Calculated properties

Calculations on the (1 1 0) facet of delta-hafnium nitride (9.5 Å film) with WC (remark: doubtful: it includes the strain energy of another functional's geometry) yield a surface energy of 3.04 J/m².

Calculations on the (1 0 0) facet of CdHgZnTe3 (Imm2) (9.0 Å film) with RPBE (remark: doubtful: it includes the strain energy of another functional's geometry) yield a surface energy of 0.10 J/m².

Calculations on the (11-20) facet of CdHg4S5 (R3m) (6.2 Å film) with GGA-PBEsol yield a surface energy of 0.31 J/m².

Calculations on the (11-20) surface of GaAlO3 (R3c) (4.9 Å film) with GGA-PBE (remark: doubtful: it includes the strain energy of another functional's geometry) yield a surface energy of 1.49 J/m².

With PBE+D3(BJ), we obtain for the (100) surface of NaAg2SbS4 (I-42m) (12.1 Å film) (remark: doubtful: it includes the strain energy of another functional's geometry) a surface energy of 0.52 J/m².

Calculations on the (1 0 0) facet of La3Pb7 (Cmmm) (9.5 Å film) with GGA-PBE (remark: doubtful: it includes the strain energy of another functional's geometry) yield a surface energy of 0.56 J/m².

With GGA-PBE, we obtain for the (11-20) facet of AgGaNBr (R3m) (10.0 Å film) (remark: doubtful: it includes the strain energy of another functional's geometry) a surface energy of 0.12 J/m².

Calculations on the (1 1 0) facet of NaAuPb (Fmmm) (9.8 Å film) with optB88-vdW (remark: doubtful: it includes the strain energy of another functional's geometry) yield a surface energy of 0.41 J/m².

With GGA-PBE, we obtain for the (11-20) facet of AlBNP (P3m1) (7.9 Å film) a surface energy of 1.23 J/m².

With GGA-PBEsol, we obtain for the (0 1 0) facet of Ni2GeSi (Pmc21) (11.2 Å film) (remark: doubtful: it includes the strain energy of another functional's geometry) a surface energy of 2.43 J/m².

Calculations on the (1 0 0) facet of TiPdSi2 (Pmn21) (7.8 Å film) with PW91 (remark: doubtful: it includes the strain energy of another functional's geometry) yield a surface energy of 1.04 J/m².

With GGA-PBEsol, we obtain for the (110) surface of TaVRu2 (P4/mmm) (4.1 Å film) a surface energy of 2.83 J/m².

With PET-OMat-S (machine-learned potential), we obtain for the (11-20) facet of ZnSiCS (R3m) (6.6 Å film) a surface energy of 0.76 J/m².

Calculations on the (010) surface of Zr3Ti2VC6 (C2/m) (14.3 Å film) with r²SCAN (remark: doubtful: it includes the strain energy of another functional's geometry) yield a surface energy of 3.29 J/m².

With PET-OMat-S (machine-learned potential), we obtain for the (001) surface of rock-salt CsCl (Fm-3m) (6.9 Å film) a surface energy of 0.08 J/m².

With GGA-PBEsol, we obtain for the (0 0 1) facet of CsI3 (cesium triiodide) (Pnma) (15.1 Å film) a surface energy of 0.09 J/m².

With GGA-PBE, we obtain for the (0001) facet of C40 tungsten disilicide (6.6 Å film) a surface energy of 1.98 J/m².

Calculations on the (0 1 0) facet of monoclinic KO3Cl (P21/m) (16.8 Å film) with PBE+D3 yield a surface energy of 0.33 J/m².

With GGA-PBEsol, we obtain for the (0 1 0) facet of Ru2PtNi (Cm) (5.3 Å film) a surface energy of 2.87 J/m².

With PBE+D3, we obtain for the (10-10) surface of KBiS2 (R-3m) (3.6 Å film) (remark: doubtful: it includes the strain energy of another functional's geometry) a surface energy of 0.65 J/m².

Calculations on the (0 0 1) facet of Co3Cu2 (C2/m) (3.9 Å film) with SevenNet-l3i5 (machine-learned potential) yield a surface energy of 1.63 J/m².

With LAK, we obtain for the (0 0 1) facet of RbF (rubidium fluoride) (Fm-3m) (5.5 Å film) (remark: doubtful: it includes the strain energy of another functional's geometry) a surface energy of 0.21 J/m².

Calculations on the (1 1 0) facet of LiBiI4 (Imma) (9.4 Å film) with GGA-PBE yield a surface energy of 0.09 J/m².

Calculations on the (001) surface of SnS2 (Fd-3m) (7.9 Å film) with SevenNet-0 (machine-learned potential) yield a surface energy of 0.26 J/m².